HSE06 ΔSCF on r²SCAN geometries run on amorphous phase of In-Ga-Zn-O with 2:1:2 cation stoichiometry, Zn atom (neighbours O at 1.95, 2.04, 2.08, 2.15 and 2.32 Å; nearest metal In at 3.05 Å), defect-free, quenched sample 7 (remark: not checked against measurements; a learned potential made the glass) finished: Zn 2p core-level shift (CLS) from the mean Zn binding energy in the pristine film = -0.01 eV
r²SCAN ΔSCF on HSE06 geometries run on amorphous SiO2 on amorphous InGaZnO4, Zn atom (bonded to 3 O at 1.86 to 2.25 Å, 1 Zn at 2.59 Å and 1 Ga at 2.79 Å; 1.7 Å from the defect's centre; 0.8 Å into the amorphous InGaZnO4 from the interface) at an O vacancy (charge 0; 2.2 Å into the amorphous InGaZnO4 from the interface) in a stack (remark: atoms' shifts narrowly missed their lab check; one small model of the interface) finished: Zn 2p core-level shift with respect to the mean binding energy in the interior of a-InGaZnO₄ without the defect = 0.24 eV
LAK ΔSCF on r²SCAN geometries run on amorphous Ga-Zn-O with Ga:Zn = 1:5, Zn atom (with a share of the trapped electrons; neighbours O at 2.03, 2.05 and 2.05 Å; nearest metal Zn at 2.54 Å; 1.27 Å from the defect) at an O vacancy (charge 0; the missing O was bonded to 4 Zn; nearest metals Zn at 1.3 Å, Zn at 1.7 Å, Zn at 1.8 Å, Zn at 2.9 Å and Zn at 3.5 Å) (remark: not checked against measurements; a learned potential made the glass) finished: Zn 2p core-level shift (CLS) from the mean Zn binding energy in the pristine film = -0.22 eV
r²SCAN ΔSCF run on amorphous phase of In-Ga-Zn-O with 2:1:3 cation stoichiometry, Zn atom (neighbours O at 1.97, 1.97, 1.98 and 2.11 Å; nearest metal Ga at 2.95 Å), defect-free, quenched sample 3 (remark: not checked against measurements; a learned potential made the glass) finished: Zn 2p core-level shift (CLS) from the mean Zn binding energy in the pristine film = -0.03 eV
r²SCAN ΔSCF run on amorphous In-Zn oxide (In:Zn = 1:2), Zn atom (with a share of the trapped electrons; neighbours O at 1.99, 2.00 and 2.02 Å; nearest metal Zn at 2.48 Å; 1.78 Å from the defect) at an O vacancy (charge 0; the missing O was bonded to 4 Zn; nearest metals Zn at 1.6 Å, Zn at 1.7 Å, Zn at 1.8 Å, Zn at 2.4 Å and Zn at 3.4 Å) (remark: not checked against measurements; a learned potential made the glass) finished: Zn 2p core-level shift (CLS) from the mean Zn binding energy in the pristine film = -0.05 eV
r²SCAN ΔSCF run on non-crystalline InGaZnO₄, Zn atom (neighbours O at 1.98, 2.04, 2.11 and 2.14 Å; H at 1.69 Å; nearest metal In at 2.89 Å; 1.69 Å from the defect) at an O vacancy holding one H (charge -1; as H on metal; the missing O was bonded to 3 In and 1 Zn; nearest metals In at 2.1 Å, In at 2.1 Å, In at 2.4 Å, Zn at 2.4 Å and Zn at 3.0 Å) (remark: not checked against measurements; a learned potential made the glass; it may ionize in a larger cell; metals trap two of the electrons, and in HSE06 such forms are almost never as stable as charge +1; without the cell's charged background, about 0.2 eV higher per unit of positive charge) finished: Zn 2p core-level shift (CLS) from the mean Zn binding energy in the pristine film = -0.09 eV
r²SCAN ΔSCF run on amorphous phase of In-Ga-Zn-O with 1:4:1 cation stoichiometry, Zn atom (neighbours O at 1.96, 2.04, 2.04, 2.07 and 2.25 Å; nearest metal Ga at 3.03 Å; 3.2 Å from the defect) at an O vacancy (charge +2; the missing O was bonded to 1 In, 2 Ga and 1 Zn; nearest metals In at 2.4 Å, Ga at 2.5 Å, Zn at 2.7 Å, Ga at 2.8 Å and Zn at 3.2 Å) (remark: not checked against measurements; a learned potential made the glass; includes a lasting rearrangement of the glass; without the cell's charged background, about 0.2 eV higher per unit of positive charge) finished: Zn 2p core-level shift (CLS) from the mean Zn binding energy in the pristine film = -0.22 eV
r²SCAN ΔSCF run on amorphous Ga-Zn-O with Ga:Zn = 5:1, Zn atom (neighbours O at 1.95, 1.97, 1.98 and 2.00 Å; nearest metal Ga at 3.16 Å), defect-free, quenched sample 8 (remark: not checked against measurements; a learned potential made the glass) finished: Zn 2p core-level shift (CLS) from the mean Zn binding energy in the pristine film = -0.03 eV
LAK ΔSCF on r²SCAN geometries run on amorphous phase of In-Ga-Zn-O with 1:1:2 cation stoichiometry, Zn atom (neighbours O at 1.96, 2.00 and 2.01 Å; H at 1.60 Å; nearest metal Zn at 2.73 Å; 1.6 Å from the defect) at an O vacancy holding one H (charge -1; as H on metal; the missing O was bonded to 1 Ga and 2 Zn; nearest metals Zn at 1.6 Å, Ga at 1.7 Å, Zn at 2.1 Å, Zn at 3.2 Å and Ga at 3.3 Å) (remark: not checked against measurements; a learned potential made the glass; it may ionize in a larger cell; metals trap two of the electrons, and in HSE06 such forms are almost never as stable as charge +1; without the cell's charged background, about 0.2 eV higher per unit of positive charge) finished: Zn 2p core-level shift (CLS) from the mean Zn binding energy in the pristine film = -0.11 eV
LAK ΔSCF on r²SCAN geometries run on amorphous Ga-Zn-O with Ga:Zn = 1:2, Zn atom (neighbours O at 1.89, 1.95 and 2.09 Å; H at 1.61 Å; nearest metal Zn at 2.89 Å; 1.61 Å from the defect) at interstitial H (charge -1; as H on metal; nearest metals Zn at 1.6 Å, Zn at 1.6 Å, Ga at 3.0 Å, Zn at 3.5 Å and Zn at 3.6 Å) (remark: not checked against measurements; a learned potential made the glass; usually not the lowest form at this charge; includes a lasting rearrangement of the glass; without the cell's charged background, about 0.2 eV higher per unit of positive charge) finished: Zn 2p core-level shift (CLS) from the mean Zn binding energy in the pristine film = -0.08 eV
LAK ΔSCF on r²SCAN geometries run on amorphous In-Ga-Zn oxide (In:Ga:Zn = 1:3:2), Zn atom (with a share of the trapped electrons; neighbours O at 1.97, 2.04 and 2.13 Å; nearest metal In at 2.57 Å; 2.4 Å from the defect) at interstitial H (charge -1; as a hydroxyl; nearest metals Zn at 2.4 Å, Zn at 2.4 Å, Zn at 2.4 Å, Ga at 2.6 Å and In at 2.7 Å) (remark: not checked against measurements; a learned potential made the glass; metals trap two of the electrons, and in HSE06 such forms are almost never as stable as charge +1; includes a lasting rearrangement of the glass; without the cell's charged background, about 0.2 eV higher per unit of positive charge) finished: Zn 2p core-level shift (CLS) from the mean Zn binding energy in the pristine film = -0.50 eV
HSE06 ΔSCF on r²SCAN geometries run on amorphous In-Ga-Zn oxide (In:Ga:Zn = 3:1:2), Zn atom (neighbours O at 1.91, 1.95 and 2.07 Å; H at 1.65 Å; nearest metal Zn at 2.72 Å; 1.65 Å from the defect) at an O vacancy with one H 2.8 Å away (charge -1; as H on metal; the missing O was bonded to 2 In, 1 Ga and 1 Zn; the metals nearest to the vacant site are In at 1.5 Å, In at 2.1 Å, Zn at 2.2 Å, Ga at 2.2 Å and Ga at 3.4 Å) (remark: not checked against measurements; a learned potential made the glass; metals trap two of the electrons, and in HSE06 such forms are almost never as stable as charge +1; without the cell's charged background, about 0.2 eV higher per unit of positive charge) finished: Zn 2p core-level shift (CLS) from the mean Zn binding energy in the pristine film = -0.48 eV
r²SCAN ΔSCF on HSE06 geometries run on amorphous In₃GaZn₂O₈ capped with amorphous Al₂O₃, Zn atom (bonded to 4 O at 1.87 to 2.01 Å; 2.2 Å from the defect's centre; 2.6 Å into the amorphous In3GaZn2O8 from the interface) at an O vacancy (charge +2; 1.1 Å into the amorphous In3GaZn2O8 from the interface) in a stack (remark: atoms' shifts narrowly missed their lab check; one small model of the interface; includes a wider rearrangement of the stack) finished: Zn 2p core-level shift with respect to the mean binding energy in the interior of a-In₃GaZn₂O₈ without the defect = 0.74 eV
HSE06 ΔSCF on r²SCAN geometries run on zinc-blende ZnSe, As substitutional on Se (As_Se), charge -1, atom: Zn with 1 As at 2.36 Å and 3 Se at 2.49 Å, 2.4 Å from the defect (remark: such values missed their lab check, which had only other elements) finished: Zn 2p core-level binding energy shift from the defect-free crystal = -0.83 eV
r²SCAN ΔSCF run on amorphous phase of In-Ga-Zn-O with 1:3:6 cation stoichiometry, Zn atom (with a share of the trapped electrons; neighbours O at 1.95, 1.98 and 2.13 Å; nearest metal Zn at 2.42 Å; 4.72 Å from the defect) at interstitial H (charge -1; as a hydroxyl; nearest metals Zn at 2.6 Å, Zn at 2.7 Å, Zn at 2.9 Å, Ga at 3.0 Å and In at 3.2 Å) (remark: not checked against measurements; a learned potential made the glass; it may ionize in a larger cell; metals trap two of the electrons, and in HSE06 such forms are almost never as stable as charge +1; without the cell's charged background, about 0.2 eV higher per unit of positive charge) finished: Zn 2p core-level shift (CLS) from the mean Zn binding energy in the pristine film = -0.58 eV
PBEsol ΔSCF on HSE06 geometries run on amorphous InGaZn₄O₇ capped with amorphous Al₂O₃, Zn atom (bonded to 4 O at 1.96 to 2.13 Å; 4.1 Å from the defect's centre; 1.3 Å into the amorphous Al2O3 from the interface) at C on O's site with added H (charge +7; 2.8 Å into the amorphous InGaZn4O7 from the interface) in a stack (remark: atoms' shifts narrowly missed their lab check; one small model of the interface; includes a wider rearrangement of the stack; an unsure alignment; atoms move off their sites) finished: Zn 2p CLS vs. the same atom with the defect absent = 1.78 eV, Zn 2p core-level shift in the initial-state approximation, with respect to the same atom in the absence of the defect = 1.58 eV, contribution of final-state screening to the zinc 2p XPS shift compared with the same atom without the defect = 0.20 eV
HSE06 ΔSCF on r²SCAN geometries run on amorphous In-Zn oxide (In:Zn = 5:1), Zn atom (neighbours O at 1.96, 2.05, 2.12 and 2.30 Å; H at 1.74 Å; nearest metal Zn at 2.82 Å; 1.74 Å from the defect) at an O vacancy holding one H (charge +1; as H on metal; the missing O was bonded to 2 In and 1 Zn; nearest metals Zn at 1.9 Å, In at 2.2 Å, In at 2.5 Å, Zn at 3.2 Å and In at 3.2 Å) (remark: not checked against measurements; a learned potential made the glass; without the cell's charged background, about 0.2 eV higher per unit of positive charge) finished: Zn 2p core-level shift (CLS) from the mean Zn binding energy in the pristine film = 0.48 eV
LAK ΔSCF on r²SCAN geometries run on amorphous Ga-Zn-O with Ga:Zn = 1:1, Zn atom (neighbours O at 1.85, 1.92 and 1.95 Å; nearest metal Ga at 2.64 Å; 2.34 Å from the defect) at an O vacancy (charge +2; the missing O was bonded to 1 Ga and 3 Zn; nearest metals Ga at 2.1 Å, Zn at 2.2 Å, Zn at 2.3 Å, Zn at 2.4 Å and Zn at 3.7 Å) (remark: not checked against measurements; a learned potential made the glass; without the cell's charged background, about 0.2 eV higher per unit of positive charge) finished: Zn 2p core-level shift (CLS) from the mean Zn binding energy in the pristine film = 1.31 eV
r²SCAN ΔSCF on HSE06 geometries run on amorphous InGaZn₄O₇ capped with amorphous HfO₂, Zn atom (bonded to 4 O at 1.88 to 2.02 Å; 5.0 Å from the defect's centre; 6.9 Å into the amorphous InGaZn4O7 from the other interface) at N on O's site with added H (charge +6; 4.0 Å into the amorphous InGaZn4O7 from the interface) in a stack (remark: atoms' shifts narrowly missed their lab check; one small model of the interface; includes a wider rearrangement of the stack; an unsure alignment; atoms move off their sites) finished: Zn 2p core-level shift with respect to the mean binding energy in the interior of a-InGaZn₄O₇ without the defect = 0.04 eV
r²SCAN ΔSCF run on amorphous In-Zn-O with In:Zn = 1:1, Zn atom (neighbours O at 1.95, 2.02 and 2.02 Å; H at 1.60 Å; nearest metal Zn at 2.77 Å; 1.6 Å from the defect) at an O vacancy holding one H (charge +1; as H on metal; the missing O was bonded to 1 In and 2 Zn; nearest metals Zn at 1.8 Å, Zn at 1.9 Å, In at 2.4 Å, In at 3.4 Å and Zn at 3.5 Å) (remark: not checked against measurements; a learned potential made the glass; without the cell's charged background, about 0.2 eV higher per unit of positive charge) finished: Zn 2p core-level shift (CLS) from the mean Zn binding energy in the pristine film = 0.44 eV
PBEsol ΔSCF on r²SCAN geometries run on bixbyite In2O3 (space group Ia-3), Ga on In's site next to Zn on In's site, charge -1, on the In site with 6 O at 2.18 Å and the In site with 6 O at 2.13 to 2.23 Å, atom: Zn with 6 O at 2.07 to 2.30 Å, part of the defect (remark: such values missed their lab check, which had only other elements) finished: Zn 2p core-level shift with respect to Zn_In in the -1 charge state = 0.10 eV
r²SCAN ΔSCF run on amorphous In-Zn-O with In:Zn = 2:1, Zn atom (neighbours O at 1.95, 1.96, 2.01 and 2.07 Å; nearest metal Zn at 2.89 Å), defect-free, quenched sample 4 (remark: not checked against measurements; a learned potential made the glass) finished: Zn 2p core-level shift (CLS) from the mean Zn binding energy in the pristine film = -0.07 eV
HSE06 ΔSCF on r²SCAN geometries run on amorphous phase of In-Ga-Zn-O with 3:1:1 cation stoichiometry, Zn atom (neighbours O at 1.84, 1.93, 1.94 and 2.10 Å; nearest metal Ga at 2.89 Å; 2.39 Å from the defect) at an O vacancy (charge +2; the missing O was bonded to 1 In, 1 Ga and 1 Zn; nearest metals In at 2.1 Å, Ga at 2.1 Å, Zn at 2.4 Å, In at 3.2 Å and Ga at 3.3 Å) (remark: not checked against measurements; a learned potential made the glass; without the cell's charged background, about 0.2 eV higher per unit of positive charge) finished: Zn 2p core-level shift (CLS) from the mean Zn binding energy in the pristine film = 0.13 eV
LAK ΔSCF on r²SCAN geometries run on amorphous In-Zn-O with In:Zn = 1:5, Zn atom (with a share of the trapped electrons; neighbours O at 1.92 and 1.98 Å; nearest metal Zn at 2.49 Å; 3.0 Å from the defect) at interstitial H (charge -1; as a hydroxyl; nearest metals Zn at 2.4 Å, Zn at 2.4 Å, Zn at 2.4 Å, Zn at 2.6 Å and Zn at 2.7 Å) (remark: not checked against measurements; a learned potential made the glass; metals trap two of the electrons, and in HSE06 such forms are almost never as stable as charge +1; includes a lasting rearrangement of the glass; without the cell's charged background, about 0.2 eV higher per unit of positive charge) finished: Zn 2p core-level shift (CLS) from the mean Zn binding energy in the pristine film = 0.70 eV
PBEsol ΔSCF on HSE06 geometries run on amorphous InGa₃Zn₂O₈ capped with amorphous Al₂O₃, Zn atom (bonded to 4 O at 2.00 to 2.05 Å; bonded to the added O; 5.9 Å into the amorphous InGa3Zn2O8 from the interface) at interstitial O (charge -2; 6.5 Å into the amorphous InGa3Zn2O8 from the interface) in a stack (remark: atoms' shifts narrowly missed their lab check; one small model of the interface; includes a wider rearrangement of the stack; atoms move off their sites) finished: Zn 2p CLS vs. the same atom with the defect absent = -0.33 eV, Zn 2p core-level shift in the initial-state approximation, with respect to the same atom in the absence of the defect = -0.36 eV, contribution of final-state screening to the zinc 2p XPS shift compared with the same atom without the defect = 0.03 eV
LAK ΔSCF on r²SCAN geometries run on amorphous In-Ga-Zn oxide (In:Ga:Zn = 5:1:6), Zn atom (with a share of the trapped electrons; neighbours O at 2.05, 2.13 and 2.17 Å; nearest metal Zn at 2.60 Å; 1.56 Å from the defect) at an O vacancy (charge 0; the missing O was bonded to 4 Zn; nearest metals Zn at 1.5 Å, Zn at 1.6 Å, Zn at 1.7 Å, Zn at 2.9 Å and Zn at 3.2 Å) (remark: not checked against measurements; a learned potential made the glass) finished: Zn 2p core-level shift (CLS) from the mean Zn binding energy in the pristine film = 0.25 eV
r²SCAN ΔSCF run on amorphous Ga-Zn oxide (Ga:Zn = 2:1), Zn atom (neighbours O at 1.97, 2.00 and 2.02 Å; H at 1.69 Å; nearest metal Zn at 2.91 Å; 1.69 Å from the defect) at an O vacancy holding one H (charge -1; as H on metal; the missing O was bonded to 2 Ga and 2 Zn; nearest metals Ga at 1.8 Å, Zn at 2.1 Å, Zn at 2.1 Å, Ga at 2.4 Å and Ga at 3.3 Å) (remark: not checked against measurements; a learned potential made the glass; metals trap two of the electrons; includes a lasting rearrangement of the glass; without the cell's charged background, about 0.2 eV higher per unit of positive charge) finished: Zn 2p core-level shift (CLS) from the mean Zn binding energy in the pristine film = 0.46 eV